Simulation summary

Compound	Space group	Theory	Result	experiment
monoclinic K2Mn7S8	C2	DFT-r2SCAN	formation energy -1.17 eV/atom	-
orthorhombic EuPdSn	Pnma	DFT-r2SCAN	largest atomic moment 6.78 μB; magnetisation 0.00 T; size of the spin polarisation at Fermi level 0.0 %; lead of parallel spins over the best other order -6 meV per magnetic atom	-
orthorhombic PbCd2O4	Pbam	DFT-HSE06	calculated least direct gap 1.26 eV; calculated band gap with spin-orbit coupling 1.16 eV	PbCd2O4 (amorphous): optical gap 1.8 eV
monoclinic Y2Al3Si2	C2/m	DFT-r2SCAN	density 3.92 g/cm³; energy above competing phases -3 meV/atom; cohesive energy 4.63 eV/atom; states at Fermi level 0.27 per eV per atom	-
Ta3Ni4IrPt2	Pmmn	DFT-r2SCAN	magnetic moment 0.00 μB/atom	-
rhombohedral Hf2ZrV3Al3	R-3m	DFT-r2SCAN	magnetic moment 0.11 μB/atom	-
orthorhombic nickel manganite	Imma	DFT-PBE	magnetic moment 0.00 μB/atom	NiMn2O4 (phase not stated): saturation moment per atom 0.25 μB (4.2 K, cation distribution parameter y = 0.93)
LiLuSn	F-43m	DFT-r2SCAN	shear modulus 39 GPa; Young's modulus 94 GPa	-
trigonal BiAu3I6	P-31m	r²SCAN+rVV10	magnetic moment 0.00 μB/atom	-
LaAcF6	P21/m	DFT-PBEsol	Debye mean of the sound speeds 2.62 km/s; highest sound speed in any direction 5.40 km/s; lowest sound speed in any direction 2.03 km/s; acoustic impedance of a polycrystal 30.6 MRayl; least lattice thermal conductivity at 300 K by Cahill's model 0.79 W/(m K)	-
monoclinic double perovskite Pb2CoTeO6	P21/c	r²SCAN+U	magnetic moment 0.00 μB/atom	-
rhombohedral Cs2Mg(TeO3)2	R-3m	r²SCAN+rVV10	magnetic moment 0.00 μB/atom	-
monoclinic LaNiGeH	Cc	DFT-PBE	formation energy -0.64 eV/atom	-
K2Ba2W3O12	C2	DFT-r2SCAN	volume 17.9 Å³/atom	-
monoclinic Sr5Cu2F12	C2/m	DFT-HSE06	calculated band gap 2.94 eV	-
tetragonal USbSe	P4/nmm	DFT-PBE	calculated band gap 0.00 eV	-
orthorhombic Cs2K3AgAs2	C2221	DD-RSH-CAM with spin-orbit coupling	calculated excess of the least direct gap over the band gap by DD-RSH-CAM 0.11 eV	-
CsAg2PS4	I-42m	r²SCAN+rVV10	formation energy -0.57 eV/atom	-
orthorhombic CeOsIr	Imma	DFT-r2SCAN	magnetic moment 0.00 μB/atom	-
trigonal ScMg5Pt6Sn3	P3m1	DFT-PBE	density 9.57 g/cm³; states at Fermi level 0.39 per eV per atom	-
cubic Li3AuO	Pm-3m	DFT-HSE06	calculated band gap 1.09 eV	-
tetragonal DyPdPtIn	P4/nmm	DFT-PBE	density 12.20 g/cm³; energy above competing phases 28 meV/atom; states at Fermi level 0.47 per eV per atom	-
Ca2Lu3Bi3	P63/mcm	DFT-r2SCAN	volume 28.5 Å³/atom	-
gamma-uranyl hydroxide	-	r²SCAN+rVV10	formation energy -2.30 eV/atom	formation enthalpy -1531.4 kJ/mol (γ, monoclinic, 298.15 K)